DFT results

Task: estimate the r2SCAN+rVV10 result for Ag3As5Ru2 (space group Pnma, no. 62).
Answer: formation energy 0.01 eV per atom

Q: What does r2SCAN give for a (001)-oriented NiPt surface (space group Pmma, no. 51)?
A: The work function is 4.87 eV.

Task: estimate the r2SCAN+rVV10 result for K2MoO5 (space group P1, no. 1) (spin-unpolarized).
Answer: volume 15.9 Å³ per atom

Q: What does r2SCAN give for Rh2Sb3Y3 (space group C2/m, no. 12)?
A: The density is 7.34 g/cm³, the cohesive energy is 5.01 eV/atom and the states at Fermi level is 0.482 per eV per atom.

Task: estimate the r2SCAN result for CaNb4Pd2 (space group P1).
Answer: net magnetic moment 0.00 μB per atom

Q: What does AFQMC on cohesion (against r2SCAN) give for Ge2O6Ti (space group C2/c, no. 15)?
A: The correction by AFQMC to the cohesive energy is -0.04 eV per atom.

Q: What does HSE06 give for O6PtZr2 (space group P4_2/mnm, no. 136)?
A: The net magnetic moment is 0.00 μB per atom.

Q: What does r2SCAN give for Be8Co4Sc (space group I4/mmm, no. 139)?
A: The formation energy is -0.22 eV per atom.

Task: estimate the r2SCAN result for Au3Bi2CsRb2 (space group R-3m, no. 166).
Answer: density 7.67 g/cm³ and cohesive energy 2.58 eV/atom

Q: What does r2SCAN+U give for MnO13Te6 (space group R-3, no. 148)?
A: The bulk modulus is 42 GPa.

Q: What does r2SCAN give for CTaTi2 (space group Cmmm, no. 65)?
A: The calculated band gap is 0.00 eV.

Task: estimate the HSE06+D3 result for Cl6CoTh (space group C2/c, no. 15).
Answer: formation energy -2.02 eV per atom

Q: What does r2SCAN give for GeY7 (space group P6_3/mmc, no. 194)?
A: The formation energy is -0.15 eV per atom.

Q: What does r2SCAN give for Ag2HfO5Rh (space group P1, no. 1)?
A: The density is 8.33 g/cm³, the energy above competing phases is 66 meV/atom, the cohesive energy is 5.10 eV/atom and the states at Fermi level is 0.14 per eV per atom.

Q: What does r2SCAN give for IrMnNiScY (space group Cc, no. 9)?
A: The largest atomic moment is 3.70 μB, the magnetisation is 0.00 T, the size of the spin polarisation at Fermi level is 0.00 % and the lead of parallel spins over the best other order is -21 meV per magnetic atom.

Q: What does r2SCAN give for GeInO6Sb (space group P312, no. 149)?
A: The shear modulus is 89 GPa and the Young's modulus is 230 GPa.

Task: estimate the r2SCAN result for the (010) surface of Li3WO4(OH) (space group Cc).
Answer: surface energy 0.82 J/m²

Q: What does r2SCAN give for B3BaC2N (space group C2, no. 5)?
A: The density is 3.69 g/cm³, the energy above competing phases is -6 meV/atom and the cohesive energy is 6.46 eV/atom.

Q: What does r2SCAN+rVV10 give for In2Se5Zn2 (space group Pm, no. 6)?
A: The net magnetic moment is 0.00 μB per atom.

Task: estimate the r2SCAN result for GaN6Nb3 (space group Amm2, no. 38).
Answer: net magnetic moment 0.00 μB per atom

Task: estimate the r2SCAN result for Co2Cs2O5 (space group Cmcm, no. 63).
Answer: density 3.87 g/cm³, energy above competing phases 83 meV/atom and cohesive energy 4.11 eV/atom

Q: What does r2SCAN give for Al2O6SiZn (space group Aem2, no. 39)?
A: The volume is 9.4 Å³ per atom.

Task: estimate the r2SCAN result for GaLiPt2 (space group Fm-3m, no. 225).
Answer: net magnetic moment 0.00 μB per atom

Q: What does PBEsol give for Co2Te3 (space group R-3)?
A: The formation energy is -0.21 eV per atom.

Task: estimate the r2SCAN result for a (10-1)-oriented Co7Ge3 surface (space group C2/m, no. 12).
Answer: surface energy 1.63 J/m²

Q: What does r2SCAN give for Ge5SiSn (space group P2_1, no. 4)?
A: The formation energy is 0.04 eV per atom.

Task: estimate the r2SCAN+rVV10 result for BeP (space group P42/mnm).
Answer: density 2.32 g/cm³ and cohesive energy 4.06 eV/atom

Task: estimate the r2SCAN result for CuMgPd (space group Amm2, no. 38).
Answer: net magnetic moment 0.00 μB per atom

Task: estimate the r2SCAN result for the (110) surface of Be4SiN4 (space group Cm).
Answer: surface energy 2.32 J/m²

Q: What does r2SCAN give for CoSi2Ta (space group Cmce, no. 64)?
A: The density is 9.58 g/cm³, the energy above competing phases is 27 meV/atom, the cohesive energy is 6.03 eV/atom and the states at Fermi level is 0.39 per eV per atom.

Task: estimate the HSE06 result for AlF6RbZn (space group Imma, no. 74).
Answer: calculated band gap 7.33 eV

Task: estimate the BEEF-vdW result for O4SnTa (space group C2/c, no. 15) (compare: mixture).
Answer: formation energy in BEEF-vdW -2.311 eV per atom, spread of the formation energy over BEEF-vdW's ensemble 0.241 eV per atom, spread of the energy above the mixture of its competing phases 1 meV per atom and share of the ensemble in which it lies below the mixture of its competing phases 11 %